DFT results

[PET-OMAD-S (machine-learned potential)] Hf4Ir3Cu (space group Pmm2), neutral V_Hf center (next to 2 Hf and 7 Ir), 32-atom supercell, elemental reference states: energy of formation = 4.28 eV
[r²SCAN+D3(BJ)] Nb2Pt3S6Se4 (space group P3m1), neutral V_S center (site 3 of 6), 45-atom supercell, elemental reference states: energy of formation = 2.16 eV
[MS-PBEl] TiPtS2Se2 (space group Pm), neutral V_S center (next to 1 Pt and 2 Ti), 24-atom supercell, elemental reference states (remark: doubtful: it includes the strain energy of another functional's geometry): energy of formation = 1.22 eV
[PET-OMat-S (machine-learned potential)] Bi10Te3 (space group R-3m), neutral V_Bi center (site 2 of 5), supercell of 52 atoms, under bismuth-rich conditions (remark: doubtful: it includes the strain energy of another functional's geometry): energy of formation = 1.21 eV
[HSE06] In8N5P3 (space group Pm), neutral V_In center (site 2 of 8), 32-atom supercell, elemental reference states (remark: doubtful: it includes the strain energy of another functional's geometry): energy of formation = 3.27 eV
[SevenNet-l3i5+D3(BJ) (machine-learned potential)] phenacite-type zinc germanate, neutral V_O center (site 2 of 4), 42-atom supercell, elemental reference states: energy of formation = 4.05 eV
[N12] RbNaCuAs (space group P2_1/m), neutral Xe_i center, 32-atom supercell, elemental reference states: energy of formation = 2.16 eV
[revTPSS] KLiSO4 (space group P63), neutral Li vacancy, 42-atom cell, from the pure elements (remark: doubtful: it includes the strain energy of another functional's geometry): energy of formation = 5.30 eV